Calculated properties

DFT (r2SCAN) gives TiRuRhAl (F-43m) a formation energy of -1.06 eV/atom. DFT (r2SCAN) predicts that Sb substituting for Ge (6-fold site) in Al6Ge5 (R-3c) (1 in 30) has a lattice constant a of 11.48 Å, a lattice constant c of 11.71 Å, a mean distance from the doped site to its 6 nearest neighbours of 2.798 Å and a change in volume per atom of 0.818 %. DFT (r2SCAN) predicts that a germanium substitutional on tin (GeSn) (site 1 of 3) in Sn₃Si₁₁C₂ (P3m1) (1 out of 9) has a density of states within about 0.4 eV of the Fermi level of 0.087 states/eV per atom. DFT (PBEsol) predicts that a nitrogen substitutional on oxygen (NO) (4-fold site) in pyrochlore Mn₂Sb₂O₇ (1 out of 28) (remark: not the ground state) has a substitution energy of 3.70 eV. PET-MAD-S 1.6 (machine-learned potential) gives Al₂PdCaGe (Fmm2) a bulk modulus of 80 GPa. DFT (r2SCAN) predicts that the (10-10) surface of Al₄GaFe₇ (P-3m1) (10.5 Å slab) has a work function of 4.34 eV. PBEsol0 gives a neutral Zn-on-Mg antisite in MgZn3SeTe3 (Pmm2) (32-atom cell) a calculated widest gap near the Fermi level of 2.629 eV and a calculated gap between filled and empty levels of 2.629 eV. DFT (r2SCAN) gives MnV₁₀ (C2/m) a volume of 12.9 Å³/atom. BEEF-vdW gives BiIrSe (P2₁/c) (remark: doubtful: it includes the strain energy of another functional's geometry) a formation energy of -0.16 eV/atom. PET-MAD-S 1.6 (machine-learned potential) gives Ti5Ru4Al (P4/mmm) (remark: without LO-TO splitting) a highest zone-center phonon of 338 cm-1. HSE12s gives VCuRb₂S₄ (Fddd) a calculated band gap of 2.48 eV. TM predicts that Na substituting for Ba in Ba2SrTeO6 (R-3) (1 in 8) has a net spin moment of the cell of 1 μB and a largest spin moment on one atom of 0.047 μB. HSEsol predicts that a zirconium substitutional on yttrium (ZrY) in AgYS₂ (P2₁2₁2₁) (dopant: Zr, 25%) (remark: doubtful) has a net spin moment of the cell of 0.333 μB and a largest spin moment on one atom of 0.157 μB. DFT (r2SCAN) predicts that In₃Au₈ (C2/m) has a density of states within about 0.4 eV of the Fermi level of 0.292 states/eV per atom. MACE-MPA-0 (machine-learned potential) gives Hf substituting for Fe (12-fold site) in Fe3Al2Si3 (P-1) (1 in 12) a substitution energy of 2.56 eV. DFT-LDA gives Ni₂PtCo₂ (R-3m) (remark: doubtful: it includes the strain energy of another functional's geometry) a formation energy of 0.11 eV/atom. HISS+SOC predicts that a sheet of Sn4TeS7 has a calculated widest gap near the Fermi level of 1.582 eV and a calculated gap between filled and empty levels of 1.582 eV. DFT (r2SCAN) predicts that the (110) surface of In₂MgSr₃ (P4/mmm) (11.5 Å slab) has a surface energy of 0.55 J/m2. hybrid DFT (HSE06) predicts that the (100) surface of AuLaO₃ (P2₁/m) (7.6 Å slab) has a mean distance to the nearest neighbour of 2.052 Å, a distance between the film's outermost nuclei of 6.076 Å and a shortest distance between two atoms of 1.968 Å. PBEsol+DMFT gives a sheet of CdCl2-type CoCl2 (R-3m) (1 layer) a largest lasting moment of a d shell in the paramagnet of 2.876 μB and a largest instantaneous moment of a d shell of 2.898 μB. DFT (r2SCAN) gives Al₂GeO₅ (Cmcm) a calculated band gap of 4.82 eV. DFT (r2SCAN) gives TiNbVIr (F-43m) a formation energy of -0.51 eV/atom. DFT (r2SCAN) gives a neutral missing nickel atom (VNi) (site 2 of 2) in NiCsF₃ (R3m) (calculated in a cell of 30 atoms) a mean outward shift of the defect site's first shell of neighbours of 0.289 Å and a largest shift of a host atom of 0.338 Å. GAM gives a calcium substitutional on lanthanum (CaLa) (4-fold site) in NbLa₃O₇ (Cmcm) (dopant: Ca, 16.7%) a net spin moment of the cell of 1 μB and a largest spin moment on one atom of 0.121 μB.